First-principles data

gas-phase dissociative ionization e⁻ + InMe2(SH) → InMe(SH) + CH3⁺ + 2 e⁻ by B2GP-PLYP-D3(BJ)//ωB97X-D3(BJ) (remark: not checked against measurements) → 0 K thermochemical limit for the reaction 12.38 eV
gas-phase ion-pair process e⁻ + Hf(NH2)3 → Hf(NH2)2⁺ + NH2⁻ + e⁻ by PBE0-D3(BJ)//ωB97X-D3(BJ) (remark: not checked against measurements) → 0 K thermochemical limit for the reaction 9.95 eV
gas-phase dissociative electron attachment e⁻ + SnMe3(GeH3) → SnMe2(GeH3)⁻ + CH3 by ωB97M-V//ωB97X-D3(BJ) (remark: not checked against measurements) → 0 K thermochemical limit for the reaction 0.90 eV
F⁺ fragment ion production via e⁻ + InF3(CO) → InF2(CO) + F⁺ + 2e⁻ in the gas phase by ωB97M-V//ωB97X-D3(BJ) (remark: not checked against measurements) → 0 K thermochemical limit for the reaction 22.03 eV